formula  symmetry  case  method  result
Zr2WSi2  P4/mbm  -  PBEsol  mean atomic volume 17 Å³ per atom
Cu2AuGaSe2S2  P-42m  2 + 2 superlattice  r²SCAN  near-Fermi-level density of states (DOS, window half-width ≈ 0.4 eV) 0.567 states/eV per atom
NbMo$_2$ intermetallic  P-3m1, no. 164  -  PBEsol  near-Fermi-level density of states (DOS, window half-width ≈ 0.4 eV) 0.546 states/eV per atom; G$_{Hill}$ 102.6 GPa; Young's modulus E in the Hill approximation 270.5 GPa; elastic stiffness coefficient c$_{11}$ 378.4 GPa; elastic stiffness coefficient c$_{12}$ 173.8 GPa; elastic stiffness coefficient c$_{13}$ 194.3 GPa
SnGeS2  P21/c  2 + 2 superlattice  rev-vdW-DF2  formation energy from the elements -0.5 eV atom⁻¹
Pt$_3$PdCoNiGe$_6$  Pm, no. 6  -  PBEsol  near-Fermi-level density of states (DOS, window half-width ≈ 0.4 eV) 0.235 states/eV per atom
MgLuAu$_2$Zn$_2$ intermetallic  P-3m1, no. 164  -  MS-PBEl  theoretical band-gap energy 0.0 eV
YCoFeSiGe  P-4m2, no. 115  1 + 1 superlattice  r2SCAN-L  near-Fermi-level density of states (DOS, window half-width ≈ 0.4 eV) 0.583 states/eV per atom
Na2Sr2ZnHgBi2  P-4m2  1 + 1 superlattice  WC  mean atomic volume 29 Å³ per atom